Mn at the coincidence interface of Rh(111) with Si-terminated 3C-SiC(111), most stable site, one solute atom per 0.75 nm², matched at 4:3 surface cells, rotated by 30°, SiC strained by 0.7% and 0.7%
functional: DFT (r2SCAN)
remark: an idealized interface, with no sites tried inside the SiC
shortest Mn-Rh distance from the solute: 2.64 Å
shortest Mn-C distance from the solute: 2.68 Å
shortest Mn-Si distance from the solute: 2.83 Å
Bader charge of the Mn solute: 0.91 e
Hirshfeld magnetic moment of the Mn solute: 3.80 μB
Voronoi volume of the Mn solute: 14.1 Å³